At the r²SCAN level, the Σ37 (610)[001] symmetric tilt grain boundary in diamond-cubic Si (remark: not checked against measurements) shows a grain boundary energy of 0.746 J/m² and an excess volume per area of 0.26 Å.
According to RPBE, hcp-Os symmetric tilt GB, GB plane (11$\bar{2}$2), tilt axis [1$\bar{1}$00] (remark: the same calculation in r2SCAN missed its lab check) has a grain boundary energy of 0.831 J/m².
According to RPBE, the asymmetric 21.8° grain boundary (1 -5 3)/(1 -17 5) (Σ21) in bcc W (remark: not checked against measurements) has a grain boundary energy of 2.48 J/m².
At the RPBE level, the Σ3 (55-1)/(117)[1-10] asymmetric tilt grain boundary in CsCl-type RuAl (remark: not checked against measurements) shows a grain boundary energy of 1.273 J/m².
According to r²SCAN, the asymmetric 48.9° grain boundary (1 -4 0)/(-10 -2 7) (Σ51) in CsCl-type ScAl (remark: not checked against measurements; a lower structure may exist; may depend on the cell's size) has a grain boundary energy of 0.73 J/m².
According to r²SCAN, the asymmetric 40.5° grain boundary (5 -14 3)/(-5 -13 6) (Σ23) in CsCl-type OsAl (remark: not checked against measurements; a lower structure may exist) has a grain boundary energy of 1.63 J/m².
According to r²SCAN, the (43-73) twin boundary in WC-type TaN (remark: not checked against measurements) has a grain boundary energy of 2.748 J/m² and an excess volume per area of 0.41 Å.
At the RPBE level, the asymmetric 46.8° grain boundary (1 -12 8)/(14 -3 2) (Σ19) in fcc Ir (remark: not checked against measurements) shows a grain boundary energy of 1.54 J/m².
According to GGA-PBEsol, the (21$\bar{3}$1) twin boundary in WC-type MoP (remark: not checked against measurements) has a grain boundary energy of 1.573 J/m².
At the GGA-PBEsol level, the Σ27 (115)[1-10] symmetric tilt grain boundary in CsCl-type IrAl (remark: not checked against measurements) shows a grain boundary energy of 1.407 J/m².
At the RPBE level, the Σ39 (752)[-111] symmetric tilt grain boundary in fcc Cu (remark: the same calculation in r2SCAN missed its lab check) shows a grain boundary energy of 0.781 J/m².
According to r²SCAN, the asymmetric 77° grain boundary (3 -1 0)/(1 1 0) in δ-Ni2Si (remark: not checked against measurements; may depend on the cell's size) has a grain boundary energy of 0.99 J/m².